{"compound": "indium gallium zinc oxide (ZnInGaO4)", "space_group": "R3m, rhombohedral", "system": "Ag_In, with the pure elements as reservoirs", "method": "DFT-HSE06", "remark": "not checked against measurements", "formation energy with Fermi level in mid gap [eV]": 5.45, "most stable charge with Fermi level in mid gap [e]": 0.00, "formation energy with Fermi level at valence band top (charge +2) [eV]": 4.39, "formation energy with Fermi level at valence band top (charge +1) [eV]": 4.67, "formation energy with Fermi level at valence band top (charge 0) [eV]": 5.45, "formation energy with Fermi level at valence band top (charge -1) [eV]": 7.25}
{"compound": "SiOCH model surface of methylated a-SiO2 (2.8 Si-CH3/nm², 1.4 OH/nm²)", "system": "reaction O-H* + SiCl4 → O-SiCl3* + HCl, 1.45 nm² cell", "method": "ωB97M-V//r2SCAN+rVV10", "remark": "r2SCAN+rVV10 missed its lab check on barriers; one patch of a glass that a learned potential made; the slab may have a lower form", "activation barrier (from the adsorbed state) [eV]": 1.09, "transition-state energy (relative to the separated reactants) [eV]": 0.59}